{"compound": "polar orthorhombic (Pca21) HfO2 with N on 1.56% of the anion sites and H on 1.56% of the anion sites", "system": "stress-free, Hf32O62NH cell, single domain, axis 1 the long one and 3 along the polarization as counted from fluorite", "method": "r²SCAN+rVV10", "remark": "not checked against measurements", "33 component of the piezoelectric stress tensor e [C m⁻²]": -1.21, "31 component of the piezoelectric stress tensor e [C m⁻²]": -1.49, "32 component of the piezoelectric stress tensor e [C m⁻²]": -1.42, "15 component of the piezoelectric stress tensor e [C m⁻²]": -0.22, "24 component of the piezoelectric stress tensor e [C m⁻²]": 0.60}
{"compound": "polar orthorhombic (Pca21) Hf0.75Zr0.25O2 with Al on 6.25% of the cation sites and compensating vacancies on 1.56% of the O sites", "system": "stress-free, one quasi-random Hf23Zr7Al2O63 cell, single domain, axis 1 the long one and 3 along the polarization as counted from fluorite", "method": "DFT-PBEsol", "remark": "not checked against measurements", "33 component of the piezoelectric stress tensor e [C m⁻²]": -1.45, "31 component of the piezoelectric stress tensor e [C m⁻²]": -1.90, "32 component of the piezoelectric stress tensor e [C m⁻²]": -1.64, "15 component of the piezoelectric stress tensor e [C m⁻²]": -0.41, "24 component of the piezoelectric stress tensor e [C m⁻²]": 0.87}
{"compound": "wurtzite Al0.67Sc0.33N with Hf on 8.33% of the cation sites and C on 8.33% of the anion sites", "system": "stress-free, one quasi-random Al28Sc16Hf4C4N44 cell, single domain", "method": "r²SCAN+rVV10", "remark": "not checked against measurements", "33 component of the piezoelectric stress tensor e [C m⁻²]": 3.04, "31 component of the piezoelectric stress tensor e [C m⁻²]": -0.79, "15 component of the piezoelectric stress tensor e [C m⁻²]": -0.18, "e31,f [C m⁻²]": -3.03}
{"compound": "Hf0.5Zr0.5O2 (polar orthorhombic, No. 29) doped with Ba and W on 3.12% and 3.12% of the cation sites respectively", "system": "fully relaxed, one Hf15Zr15BaWO64 special quasirandom structure (SQS), single-domain, x_1 along the long axis and x_3 along P, with P referenced to fluorite", "method": "r²SCAN+rVV10", "remark": "not checked against measurements", "33 component of the piezoelectric stress tensor e [C m⁻²]": -1.86, "31 component of the piezoelectric stress tensor e [C m⁻²]": -2.51, "32 component of the piezoelectric stress tensor e [C m⁻²]": -1.79, "15 component of the piezoelectric stress tensor e [C m⁻²]": -0.33, "24 component of the piezoelectric stress tensor e [C m⁻²]": 0.73}
{"compound": "Hf0.5Zr0.5O2 (polar orthorhombic, No. 29) doped with Sr and Ta on 6.25% and 12.5% of the cation sites respectively", "system": "fully relaxed, one Hf13Zr13Ta4Sr2O64 special quasirandom structure (SQS), single-domain, x_1 along the long axis and x_3 along P, with P referenced to fluorite", "method": "DFT-PBEsol", "remark": "not checked against measurements", "33 component of the piezoelectric stress tensor e [C m⁻²]": -1.12, "31 component of the piezoelectric stress tensor e [C m⁻²]": -1.84, "32 component of the piezoelectric stress tensor e [C m⁻²]": -1.80, "15 component of the piezoelectric stress tensor e [C m⁻²]": -0.14, "24 component of the piezoelectric stress tensor e [C m⁻²]": 0.97}
{"compound": "Hf0.5Zr0.5O2 (polar orthorhombic, No. 29) doped with Zn and W on 3.12% and 3.12% of the cation sites respectively", "system": "fully relaxed, one Hf15Zr15ZnWO64 special quasirandom structure (SQS), single-domain, x_1 along the long axis and x_3 along P, with P referenced to fluorite", "method": "r²SCAN+rVV10", "remark": "not checked against measurements", "33 component of the piezoelectric stress tensor e [C m⁻²]": -1.63, "31 component of the piezoelectric stress tensor e [C m⁻²]": -2.11, "32 component of the piezoelectric stress tensor e [C m⁻²]": -1.77, "15 component of the piezoelectric stress tensor e [C m⁻²]": -0.31, "24 component of the piezoelectric stress tensor e [C m⁻²]": 0.64}
{"compound": "HfO2 (polar orthorhombic, No. 29) doped with Y and W on 6.25% and 3.12% of the cation sites respectively", "system": "fully relaxed, one Hf29Y2WO64 special quasirandom structure (SQS), single-domain, x_1 along the long axis and x_3 along P, with P referenced to fluorite", "method": "r²SCAN+rVV10", "remark": "not checked against measurements", "33 component of the piezoelectric stress tensor e [C m⁻²]": -1.45, "31 component of the piezoelectric stress tensor e [C m⁻²]": -1.73, "32 component of the piezoelectric stress tensor e [C m⁻²]": -1.50, "15 component of the piezoelectric stress tensor e [C m⁻²]": -0.23, "24 component of the piezoelectric stress tensor e [C m⁻²]": 0.65}
{"compound": "wurtzite ZnS with Mg on 33.3% of the cation sites", "system": "stress-free, one quasi-random Zn32Mg16S48 cell, single domain", "method": "DFT (LDA)", "remark": "not checked against measurements", "33 component of the piezoelectric stress tensor e [C m⁻²]": 0.38, "31 component of the piezoelectric stress tensor e [C m⁻²]": -0.22, "15 component of the piezoelectric stress tensor e [C m⁻²]": -0.16, "e31,f [C m⁻²]": -0.37}
{"compound": "cation-deficient wurtzite ZnO with 6.25% of cation sites vacant to compensate Sc on 12.5% of cation sites", "system": "σ = 0, monodomain, single SQS configuration, Zn39Sc6O48", "method": "DFT (LDA)", "remark": "not checked against measurements", "33 component of the piezoelectric stress tensor e [C m⁻²]": 1.59, "31 component of the piezoelectric stress tensor e [C m⁻²]": -0.47, "15 component of the piezoelectric stress tensor e [C m⁻²]": -0.37, "e31,f [C m⁻²]": -1.46}
{"compound": "Ca-doped wurtzite ZnS with Ca on 33.3% of cation sites", "system": "σ = 0, monodomain, single SQS configuration, Zn32Ca16S48", "method": "DFT-r2SCAN", "remark": "not checked against measurements", "33 component of the piezoelectric stress tensor e [C m⁻²]": 1.06, "31 component of the piezoelectric stress tensor e [C m⁻²]": -0.21, "15 component of the piezoelectric stress tensor e [C m⁻²]": -0.23, "e31,f [C m⁻²]": -0.83}
{"compound": "polar orthorhombic (Pca21) HfO2 with K on 6.25% of the cation sites and compensating vacancies on 4.69% of the O sites", "system": "stress-free, one quasi-random Hf30K2O61 cell, single domain, axis 1 the long one and 3 along the polarization as counted from fluorite", "method": "DFT-r2SCAN", "remark": "not checked against measurements; the polar phase is strongly distorted", "33 component of the piezoelectric stress tensor e [C m⁻²]": -1.37, "31 component of the piezoelectric stress tensor e [C m⁻²]": -1.42, "32 component of the piezoelectric stress tensor e [C m⁻²]": -1.47, "15 component of the piezoelectric stress tensor e [C m⁻²]": -0.19, "24 component of the piezoelectric stress tensor e [C m⁻²]": 0.43}
{"compound": "HfO2 (polar orthorhombic, No. 29) doped with La and P on 3.12% and 3.12% of the cation sites respectively", "system": "fully relaxed, one Hf30LaPO64 special quasirandom structure (SQS), single-domain, x_1 along the long axis and x_3 along P, with P referenced to fluorite", "method": "r²SCAN+rVV10", "remark": "not checked against measurements", "33 component of the piezoelectric stress tensor e [C m⁻²]": -1.23, "31 component of the piezoelectric stress tensor e [C m⁻²]": -1.67, "32 component of the piezoelectric stress tensor e [C m⁻²]": -1.34, "15 component of the piezoelectric stress tensor e [C m⁻²]": -0.16, "24 component of the piezoelectric stress tensor e [C m⁻²]": 0.65}